Simulation summary

With transition-state theory on HSE06-D3(BJ)//r2SCAN+rVV10, we obtain for the reaction O-[C3H9Si]* + HfCp2Me2 → O-Hf(C5H5)2Me* + [C3H9Si]Me (HfCp2Me2 = bis(cyclopentadienyl)dimethylhafnium) at a full inhibitor layer of (dimethylamino)trimethylsilane (bound by SiMe3(NMe2) + H* → SiC3H9* + C2H7N; 2.8 per nm²) on amorphous SiO2 with 4.1 OH/nm² (1.45 nm² cell, gas at 10 Pa) (remark: not checked against measurements; a higher saddle may lie on the way; from a constrained structure, not a true saddle; one patch of a glass that a learned potential made; the slab has a lower form; with estimated vibrations) a common logarithm of the net per-site reaction rate in s⁻¹ at 150 °C, competition from other reactions ignored of -32.3, a common logarithm of the net per-site reaction rate in s⁻¹ at 250 °C, competition from other reactions ignored of -26.5 and a common logarithm of the net per-site reaction rate in s⁻¹ at 350 °C, competition from other reactions ignored of -22.5.
With PBEsol, we obtain for Ca-substituted perovskite SrTiO3 (4 Ca on Sr sites per 8 formula units) (one quasi-random cell, (001) film at -3% biaxial strain, space group P42mc, pseudocubic axes a ≤ b, single domain at 0 K and fixed strain) (remark: the same calculation in r2SCAN+rVV10 missed its lab check; the perovskite cell's tilts and polarity may come from its cation order; for one orientation of the dopants; the cell is polar, so this may be a frozen ferroelectric's response; omits the quantum motion that keeps real SrTiO3 non-polar) a large-signal out-of-plane permittivity over ±1 MV/cm of 27.0, an induced polarization along the film normal at E = 1 MV/cm (stiffer bias polarity) of 2.25 μC/cm² and an energy stored per unit volume at a through-thickness field of 1 MV/cm of the stiffer polarity of 1.12 J/cm³.
With CCSD(T)-corrected RPA+rSE//r2SCAN+rVV10, we obtain for pyridine adsorbed on Si(100)-(2×1), with one Cl on each dimer atom (coverage 0.85 per nm², intact) (remark: not checked against measurements) an energy of adsorption, negative when adsorption is favorable of -0.30 eV.
Calculations on the reaction Si(OH)(OtBu)3 → C12H27O4Si* + H* (by O-H scission; Si(OH)(OtBu)3 = tris(tert-butoxy)(hydroxy)silane) on Ru (0001), bare (1.01 nm² cell, gas at 10 Pa) with transition-state theory on optB88-vdW//r2SCAN+rVV10 (remark: r2SCAN+rVV10 missed its lab check on sticking probabilities; crowded by its periodic images; with estimated vibrations) yield an Arrhenius activation energy of the reaction from the adsorbed state at 250 °C of 0.40 eV, a base-10 logarithm of the unimolecular rate constant from the adsorbed state in s⁻¹ at 250 °C of 8.2, a log10 of the backward rate constant (s⁻¹) at 250 °C of 1.8 and a log10 of the reaction probability per impingement at T = 250 °C of 0.0.
Calculations on the reaction MoOF4 → MoOF3* + F* at a full inhibitor layer of aniline (bound by aniline → C6H6N* + ½ H2; 4.5 per nm²) on clean (100)-oriented TiN surface (1.78 nm² cell, gas at 10 Pa) with transition-state theory on optB88-vdW//r2SCAN+rVV10 (remark: not checked against measurements; from a constrained structure, not a true saddle; the adsorbed precursor is ionized, so this holds only at about one per cell; the inhibitors move aside, over an unknown barrier; the top may be a constrained point on the way into the layer; with estimated vibrations) yield an Arrhenius activation energy of the reaction from the adsorbed state at 400 °C of 1.34 eV and a base-10 logarithm of the unimolecular rate constant from the adsorbed state in s⁻¹ at 400 °C of 2.1.
Calculations on the reaction [C2H3O2]* + Mo(CO)6 → [C2H3O2]Mo(CO)5* + CO at a full inhibitor layer of acetic acid (bound by AcOH + OH* → C2H3O2* + H2O; 5.4 per nm²) on amorphous Al2O3 with 7.2 OH/nm² (1.11 nm² cell, gas at 10 Pa) with transition-state theory on rev-vdW-DF2//r2SCAN+rVV10 (remark: not checked against measurements; one patch of a glass that a learned potential made; the reference layer relaxed to a lower form; the slab has a lower form; with estimated vibrations) yield a common logarithm of the net per-site reaction rate in s⁻¹ at 150 °C, competition from other reactions ignored of -11.2, a common logarithm of the net per-site reaction rate in s⁻¹ at 250 °C, competition from other reactions ignored of -9.0 and a common logarithm of the net per-site reaction rate in s⁻¹ at 350 °C, competition from other reactions ignored of -7.4.
Calculations on an O atom (bonded to 3 In; 3.11 Å from the defect) at an O vacancy (charge 0; the missing O was bonded to 2 In and 2 Ga; nearest metals Ga at 1.7 Å, In at 1.8 Å, In at 2.4 Å, Ga at 2.5 Å and In at 3.3 Å) in low-density amorphous structure of InGaZnO4 at 5.53 grams per cubic centimetre with r2SCAN (remark: not checked against measurements; a learned potential made the glass; with the core hole its sign may differ) yield an initial-state O 1s binding energy relative to the average for oxygen in the defect-free film of -0.18 eV and an O 1s binding energy shift in the initial-state approximation, relative to the same atom without the defect of 0.08 eV.
With ωB97M-V//ωB97X-D3(BJ), we obtain for the gas-phase reaction NH3 + Si(OCH3)(OSiH3)3 → CH3OH + Si(NH2)(OSiH3)3 (second reactant: a molecular model of a methoxy group; surface modeled: silica) (remark: not checked against measurements) a Δ‡H at 298 K (singlet PES, referenced to separated reactants) of 120.6 kJ mol⁻¹.
With r2SCAN+rVV10, we obtain for Hf-doped wurtzite Zn0.67Mg0.33O with Hf on 4.17% of cation sites and charge-compensating vacancies on 4.17% of cation sites (stress-free, one quasi-random Zn28Mg16Hf2O48 cell) an average Bader charge per Zn atom of 1.28 e, an average Bader charge per Mg atom of 1.74 e, an average Bader charge per Hf atom of 2.61 e and an average Bader charge per O atom of -1.43 e.
Calculations on a parallel bilayer of CdI2-type CaCl2 on InSe in AbbA AbC stacking (sites lettered from the bottom, anions in capitals, strained to a common lattice) with rev-vdW-DF2 (remark: not checked against measurements) yield a potential step (top vacuum minus bottom vacuum) of 71.3 mV.
With r2SCAN+rVV10, we obtain for a gain peak (mostly the antisymmetric Si-H stretch of SiH3 bonded to Si) in the infrared difference spectrum (after less before, reacting groups only, field normal to the surface, 20 cm-1 line width) of the step Si2H6(g) → Si2H5* + H* (at neighbouring atoms of two dimers in one row (bare Ge and bare Ge)) on bare Ge(001) slab with the (2×1) reconstruction (2.6 nm² cell) (remark: not checked against measurements; this method's intensities are noisy on Si and Ge, and weak ones by twofold or more; the product may have lower forms) a gain in integrated IR intensity per cell, taken as that of one line of matching height of 54 km/mol.
With r2SCAN-D4//ωB97X-D3(BJ), we obtain for the reaction TiFCl3(g) + e⁻ → TiFCl2(g) + Cl⁻(g) (remark: not checked against measurements) a thermochemical onset at 0 K of 0.64 eV.
Calculations on the gas-phase dissociative electron attachment e⁻ + SrCp2 → SrCp + Cp⁻ with PBE0-D3(BJ)//ωB97X-D3(BJ) (remark: not checked against measurements) yield a thermochemical onset at 0 K of 1.98 eV.
Calculations on interstitial Co inside the layer in free-standing monolayer 2H-MoSe2 with HSE06 (remark: the same atoms are lower as another defect; a charge is only barely stable; such values missed their lab check) yield a donor level (+1/0) above Ev of 0.07 eV, a donor level (+1/0) below Ec of 1.91 eV and a Fermi-level position of the +1/0 charge-state transition, with the vacuum level as zero of -5.65 eV.
Calculations on Cu-site Bi (Bi_Cu) in cuprite (dicopper oxide) with HSE06 (remark: a charge may not be stable) yield a highest thermodynamically stable charge state of 2 e and a lowest stable charge state of -1 e.
With transition-state theory on r2SCAN+rVV10, we obtain for the reaction C2F3O2* + H2O → CF3COOH + OH* at a full inhibitor layer of CF3COOH (bound by CF3COOH + NH2* → C2O2F3* + NH3; 3.4 per nm²) on non-crystalline Si3N4 with 4.3 surface NH2 and 4.3 surface NH per square nanometer (1.16 nm² cell, gas at 10 Pa) (remark: this method missed its lab check on layers' densities and losses; a higher saddle may lie on the way; its edge-sharing tetrahedra may be unusually reactive; one patch of a glass that a learned potential made; the loss may only thin the layer; the slab has a lower form) a common logarithm of the net per-site reaction rate in s⁻¹ at 150 °C, competition from other reactions ignored of -0.8, a common logarithm of the net per-site reaction rate in s⁻¹ at 250 °C, competition from other reactions ignored of -0.6, a common logarithm of the net per-site reaction rate in s⁻¹ at 350 °C, competition from other reactions ignored of -0.5 and a common logarithm of the net per-site reaction rate in s⁻¹ at 450 °C, competition from other reactions ignored of -0.4.
Calculations on the loss of one H atom from adsorbed NH3 to the Mo(110) surface, leaving NH2* and H*, at a (CH3)3CN precoverage of 2.9 per nm² (1.75 nm² cell) with harmonic transition-state theory on r2SCAN+rVV10//rev-vdW-DF2 (remark: the same calculation in rev-vdW-DF2 missed its lab check on clean surfaces' barriers) yield a log10 of the rate constant of the forward reaction in s⁻¹ at 200 °C of 6.9, a log10 of the rate constant of the forward reaction in s⁻¹ at 300 °C of 7.9, a log10 of the rate constant of the forward reaction in s⁻¹ at 400 °C of 8.6 and a 300 °C reverse rate constant per site at unit coverages, log10(k/s⁻¹) of -2.0.
Calculations on SiHCl3 adsorbed on Ni(111) with rev-vdW-DF2 (remark: some starts fell apart, so it may be short-lived) yield an intramolecular Cl–Si bond length of the adsorbed species of 2.05 Å and an intramolecular Si–H bond length of the adsorbed species of 1.48 Å.
Calculations on S_Rh at the RhAl(110)/α-quartz SiO2(0001) coincidence interface with O-terminated SiO2 (one solute atom per 1.25 nm², matched at 10:6 surface cells, rotated by 0°, SiO2 strained by 0.9% and -1.1%) with r2SCAN (remark: not checked against measurements; an idealized interface, with no sites tried inside the SiO2; the partner has distorted) yield an impurity segregation energy at the most favourable site with respect to a substitutional lattice site in bulk RhAl (negative = exothermic) of -6.01 eV.
Calculations on the elementary step NH3* + Cl* → NH2* + HCl* on C49-phase TiSi2(021) with Si termination (axis order a < c < b) with optB88-vdW//rev-vdW-DF2 (remark: not checked against measurements) yield a surface reaction energy ΔE, each adsorbate in its own cell of 0.59 eV.
Calculations on an AlBr3 adsorbate on γ-phase TiAl(110) with Al termination with r2SCAN+rVV10//rev-vdW-DF2 (remark: the same calculation in rev-vdW-DF2 missed its lab check; the slab's lower magnetic state isn't used) yield an Ead (negative = bound) of -2.23 eV and a formation energy w.r.t. Al(s) + HBr(g) + H2(g) of -5.35 eV.
With transition-state theory on r2SCAN+rVV10, we obtain for the reaction Si-O + H2O → Si-OH + H-O of one molecule with one Si-O bond in amorphous SiO2 with one OH group to six Si (modelled as Si36O75H6) (at one 1.64 Å bond picked for a low transition state, with the attacked Si bonded to 4 O, and the leaving O to 2 Si at an angle of 120° to the bond) (remark: not checked against measurements; the glass is a bond-switching model; may be several orders of magnitude too high; no tunnelling or back reaction) a log₁₀ k (k in s⁻¹, from the reactant complex, 25 °C) of -1.7 and a base-10 logarithm of the per-bond reaction rate in s⁻¹ under equilibrium with the gas phase (p = 1 bar, T = 25 °C) of -1.7.
With PBEsol, we obtain for Al-doped rutile TiO2 with 2 Al replacing Ti and 1 O vacancy per 16 formula units (lowest arrangement found, (100) film clamped to the lattice of RuO2, space group P1, the ideal rutile cell's axes) (remark: not checked against measurements; the rutile cell can't hold a distortion that may lower it; undoped rutile TiO2 comes out much too soft; includes local shifts around the defects) an average a-axis polar displacement of titanium atoms of 0.044 Å, an average polar displacement of Ti along b of 0.042 Å and a mean Ti polar displacement along the c axis of 0.119 Å.
With RPBE//r2SCAN+rVV10, we obtain for the removal of one surface atom as CH4(g) on initially bare diamond(100), with symmetric dimers (2×1), after adsorbing 11.9 H per nm² (1.01 nm² cell) (remark: not checked against measurements; an upper bound; r2SCAN+rVV10's magnetism here may be an artefact) an energy of removal at the most favourable site found, using surface ligands where any are needed of 7.90 eV.